## amorphous Al2O3 with 7.2 OH per nm², reaction B2H6 → B2H6* (in which its B-H bond parts), 1.11 nm² cell, gas at 10 Pa
transition-state theory on HSE06-D3(BJ)//r²SCAN+rVV10 results
remark: r2SCAN+rVV10 missed its lab check on sticking probabilities; includes a surface proton's move; one patch of a glass that a learned potential made; the slab has a lower form; with estimated vibrations
Arrhenius E_a of the reaction from the adsorbed state at 250 °C: 0.45 eV
lg(k/s⁻¹) for the reaction starting from the adsorbed state, 250 °C: 7.6
log10(r_fwd / s⁻¹) per site at 250 °C, reverse reaction neglected: 1.5

## amorphous Si₃N₄ with surface densities of 4.3 NH₂ and 4.3 NH per nm², reaction Ru(tmm)(CO)3 → Ru(tmm)(CO)2* + CO (Ru(tmm)(CO)3 = tricarbonyl(trimethylenemethane)ruthenium), 1.16 nm² periodic slab, gas held at 10 Pa
transition-state theory on rev-vdW-DF2//r²SCAN+rVV10 results
remark: this method missed its lab check on sticking probabilities; its edge-sharing tetrahedra may be unusually reactive; one patch of a glass that a learned potential made; the slab has a lower form
Arrhenius E_a of the reaction from the adsorbed state at 250 °C: 1.54 eV
lg(k/s⁻¹) for the reaction starting from the adsorbed state, 250 °C: -1.9
common logarithm of the rate coefficient for the reverse process (per second) at 250 °C: 5.9
log10 of the reaction probability per surface collision at 250 °C: -14.4

## amorphous SiO₂ surface with an OH density of 4.1 nm⁻², reaction O-H* + SiH2(NEt2)2 → O-SiH2(NEt2)* + HNEt2 (SiH2(NEt2)2 = bis(diethylamino)silane), 1.45 nm² periodic slab, gas held at 10 Pa
transition-state theory on r²SCAN+rVV10 results
remark: this method missed its lab check on sticking probabilities; one patch of a glass that a learned potential made; the reference surface relaxed to a lower form; the slab has a lower form
Arrhenius E_a of the reaction from the adsorbed state at 250 °C: 0.39 eV
log10 of the prefactor of the reaction from the adsorbed state in s⁻¹ at 250 °C: 11.5
lg(k/s⁻¹) for the reaction starting from the adsorbed state, 250 °C: 7.7
common logarithm of the rate coefficient for the reverse process (per second) at 250 °C: 5.0
log10 of the reaction probability per surface collision at 250 °C: -1.5

## bare tungsten(110), reaction Mo(cht)(CO)3 → Mo(cht)(CO)2* + CO* (Mo(cht)(CO)3 = tricarbonyl(cycloheptatriene)molybdenum) at a full inhibitor layer of acetylacetone (enol) (bound by Hacac → C5H7O2* + ½ H2; 2.7 per nm²), 1.48 nm² periodic slab, gas held at 10 Pa
transition-state theory on optB88-vdW//r²SCAN+rVV10 results
remark: not checked against measurements; from a constrained structure, not a true saddle; other bonds change too; the top may be a constrained point on the way into the layer; with estimated vibrations
Arrhenius E_a of the reaction from the adsorbed state at 250 °C: 1.98 eV
lg(k/s⁻¹) for the reaction starting from the adsorbed state, 250 °C: -9.7
common logarithm of the rate coefficient for the reverse process (per second) at 250 °C: -6.7
log10 of the reaction probability per surface collision at 250 °C: -21.5

## bare Cu(111), reaction C4H4N* + H2 → pyrrole + H* at a full inhibitor layer of pyrrole (bound by pyrrole → C4H4N* + ½ H2; 4.0 per nm²), 1.48 nm² cell, gas at 10 Pa
transition-state theory on rev-vdW-DF2//r²SCAN+rVV10 results
remark: r2SCAN+rVV10 missed its lab check on layers' densities and losses
Arrhenius E_a of the reaction from the adsorbed state at 250 °C: 0.82 eV
lg(k/s⁻¹) for the reaction starting from the adsorbed state, 250 °C: 1.8
common logarithm of the rate coefficient for the reverse process (per second) at 250 °C: 0.6
Arrhenius-form activation energy for release of the gaseous product from the surface at 250 °C: 0.72 eV
log10 k_des (k_des in s⁻¹) for the gaseous product at 250 °C: 10.2
log10 of the reaction probability per surface collision at 250 °C: -10.4

## bare ruthenium(0001), reaction Ru(EtCp)2 → C14H17Ru* + H* (by C-H scission; Ru(EtCp)2 = bis(ethylcyclopentadienyl)ruthenium) at a full inhibitor layer of 1-hexyne (bound by BuCCH → C6H9* + ½ H2; 6.3 per nm²), less one molecule per cell,, 1.57 nm² periodic slab, gas held at 10 Pa
transition-state theory on optB88-vdW//r²SCAN+rVV10 results
remark: not checked against measurements; with estimated vibrations
Arrhenius E_a of the reaction from the adsorbed state at 250 °C: 2.54 eV
lg(k/s⁻¹) for the reaction starting from the adsorbed state, 250 °C: -11.6
common logarithm of the rate coefficient for the reverse process (per second) at 250 °C: 11.8
log10 of the reaction probability per surface collision at 250 °C: -23.1

## monoclinic ZrO₂(1̄11), hydroxylated (4.5 bridging OH per nm²), reaction O-H* + Ru(tmm)(CO)3 → O-Ru(CO)3(tmm·H)* (Ru(tmm)(CO)3 = tricarbonyl(trimethylenemethane)ruthenium) at a full inhibitor layer of 3-hexyne (bound by hexyne + H* → C6H11*; 3.0 per nm²), less one molecule per cell,, 1.33 nm² periodic slab, gas held at 10 Pa
transition-state theory on r²SCAN+rVV10 results
remark: not checked against measurements; the reference layer relaxed to a lower form; with estimated vibrations
Arrhenius E_a of the reaction from the adsorbed state at 250 °C: 1.48 eV
log10 of the prefactor of the reaction from the adsorbed state in s⁻¹ at 250 °C: 13.1
lg(k/s⁻¹) for the reaction starting from the adsorbed state, 250 °C: -1.2
common logarithm of the rate coefficient for the reverse process (per second) at 250 °C: 0.7
log10(r_fwd / s⁻¹) per site at 250 °C, reverse reaction neglected: -9.4

## amorphous Ta₂O₅ surface with an OH density of 4.7 nm⁻², reaction O-H* + MoCl5 → O-MoCl4* + HCl at a full inhibitor layer of acetylacetone (enol) (bound by Hacac + OH* → C5H7O2* + H2O; 3.1 per nm²), less one molecule per cell,, 1.27 nm² periodic slab, gas held at 10 Pa
transition-state theory on optB88-vdW//r²SCAN+rVV10 results
remark: not checked against measurements; one patch of a glass that a learned potential made; the slab has a lower form; with estimated vibrations
Arrhenius E_a of the reaction from the adsorbed state at 400 °C: 0.65 eV
lg(k/s⁻¹) for the reaction starting from the adsorbed state, 400 °C: 8.3
common logarithm of the rate coefficient for the reverse process (per second) at 400 °C: 6.5
log10 k_des (k_des in s⁻¹) for the gaseous product at 400 °C: 12.9
log10 of the reaction probability per surface collision at 400 °C: 0.0

## bare molybdenum(110), reaction Mo(cht)(CO)3 → Mo(cht)(CO)2* + CO* (Mo(cht)(CO)3 = tricarbonyl(cycloheptatriene)molybdenum) at a full inhibitor layer of bis(dimethylamino)dimethylsilane (bound by SiMe2(NMe2)2 → SiC6H17N2* + ½ H2; 2.0 per nm²), 1.54 nm² periodic slab, gas held at 10 Pa
transition-state theory on r²SCAN+rVV10 results
remark: not checked against measurements; from a constrained structure, not a true saddle; the inhibitors move aside, over an unknown barrier; the rate leaves out the wait in a deeper state, so may be far too fast; the top may be a constrained point on the way into the layer; with estimated vibrations
Arrhenius E_a of the reaction from the adsorbed state at 250 °C: 0.93 eV
log10 of the prefactor of the reaction from the adsorbed state in s⁻¹ at 250 °C: 10.7
lg(k/s⁻¹) for the reaction starting from the adsorbed state, 250 °C: 1.7
common logarithm of the rate coefficient for the reverse process (per second) at 250 °C: -22.1
log10 of the reaction probability per surface collision at 250 °C: -10.4

## amorphous TiO2 with 4.1 OH per nm², reaction O-H* + HfCl4 → O-HfCl3* + HCl at a full inhibitor layer of pyridine (bound by pyridine + H* → C5H6N*; 1.4 per nm²), less one molecule per cell,, 1.46 nm² cell, gas at 10 Pa
transition-state theory on ωB97M-V//r²SCAN+rVV10 results
remark: not checked against measurements; one patch of a glass that a learned potential made; with estimated vibrations
Arrhenius E_a of the reaction from the adsorbed state at 250 °C: 1.47 eV
lg(k/s⁻¹) for the reaction starting from the adsorbed state, 250 °C: -1.0
common logarithm of the rate coefficient for the reverse process (per second) at 250 °C: 10.3
Arrhenius-form activation energy for release of the gaseous product from the surface at 250 °C: 0.34 eV
log10 k_des (k_des in s⁻¹) for the gaseous product at 250 °C: 12.5
log10 of the reaction probability per surface collision at 250 °C: 0.0

## bare cobalt(0001), reaction [C5H14NSi]* + HfCl4 → Cl* + [C5H14NSi]HfCl3* at a full inhibitor layer of (dimethylamino)trimethylsilane (bound by SiMe3(NMe2) → SiC5H14N* + ½ H2; 2.0 per nm²), 1.47 nm² periodic slab, gas held at 10 Pa
transition-state theory on rev-vdW-DF2//r²SCAN+rVV10 results
remark: not checked against measurements; from a constrained structure, not a true saddle; the rate leaves out the wait in a deeper state, so may be far too fast; the top may be a constrained point on the way into the layer; with estimated vibrations
Arrhenius E_a of the reaction from the adsorbed state at 250 °C: 0.15 eV
lg(k/s⁻¹) for the reaction starting from the adsorbed state, 250 °C: 11.0
common logarithm of the rate coefficient for the reverse process (per second) at 250 °C: -0.8
log10 of the reaction probability per surface collision at 250 °C: -1.4

## Si(100)-(2×1), with one H on each dimer atom, reaction Si-H* + RuCp2 → Si-Ru(C5H5)* + CpH (RuCp2 = bis(cyclopentadienyl)ruthenium), 1.18 nm² cell, gas at 10 Pa
transition-state theory on r²SCAN+rVV10 results
remark: this method missed its lab check on sticking probabilities
Arrhenius E_a of the reaction from the adsorbed state at 250 °C: 1.80 eV
log10 of the prefactor of the reaction from the adsorbed state in s⁻¹ at 250 °C: 12.9
lg(k/s⁻¹) for the reaction starting from the adsorbed state, 250 °C: -4.4
common logarithm of the rate coefficient for the reverse process (per second) at 250 °C: 12.3
log10 of the reaction probability per surface collision at 250 °C: -16.5